Calculated properties

- V$_4$NaO$_8$ (I$\bar{4}$), element: Na: r2SCAN mean Na–host binding energy 2.89 eV, V$_{avg}$ for 100% Na extraction 2.89 V, volume expansion on Na insertion, relative to the empty host 0.2 %, energy of the fully Na-extracted structure relative to competing phases 72 meV per atom, maximum strain on full Na extraction 0.1 %